First-principles data

formula	symmetry	method	DOS at E$_F$ [per eV per atom]
TiTa$_2$NbB$_4$	#25	r²SCAN	0.23
Y$_2$SiTe	#166	r2SCAN+rVV10	0.12
Eu$_3$TaAs$_3$O	#62	r2SCAN+rVV10	0.14
LaHf$_2$Ir$_2$	#139	r²SCAN	0.84
BaCu$_2$Sb$_4$	#70	r2SCAN+rVV10	0.29
Ni$_2$IrSb	#123	r²SCAN	0.49
Hf$_8$In$_2$C$_3$N$_3$	#164	r²SCAN	0.22
WNi$_5$Pt$_6$	#71	r²SCAN	0.68
Y$_3$SnS$_6$	#36	r²SCAN	0.12
NbFe$_2$Pt$_8$	#12	r²SCAN	0.66
Mg$_3$Zn$_2$Ga	#123	r²SCAN	0.30
W$_2$Co$_3$Rh$_3$	#187	r²SCAN	0.56
Sr$_3$Zn$_8$	#71	r²SCAN	0.61
Y$_2$Sc$_3$Pt$_4$	#14	r²SCAN	0.67
Nb$_5$Cr$_4$Fe	#123	r²SCAN	0.72
Cr4As3P	Pmm2	r²SCAN	0.33
La$_4$Sn$_2$O	#139	r²SCAN	0.47
CaPdAl$_2$	#63	r²SCAN	0.39
Sc$_4$MgCo	#216	r²SCAN	1.09
Sc$_2$CSb	#166	r²SCAN	0.27
Pd$_{12}$AuB$_4$	#204	r²SCAN	0.40
ZrNiPdAl	#186	r²SCAN	0.70
YbCmO$_4$	#166	r²SCAN	0.69
VRh$_2$Cu	#123	r²SCAN	0.50
Ce$_2$PtIn$_8$	#123	r²SCAN	0.45
Sc$_3$Ni$_8$Zn	#160	r²SCAN	0.64
La$_2$AgAu$_4$Si$_3$	#115	r²SCAN	0.47
Pd$_4$Pt$_3$Cu$_2$	#12	r²SCAN	1.02
VW$_2$Mo	#225	r²SCAN	0.42
Ba2Sr5	C2/c	r²SCAN	0.44
Mn$_6$CoNi	#123	r²SCAN	0.37
LaNiBC	#129	r²SCAN	0.24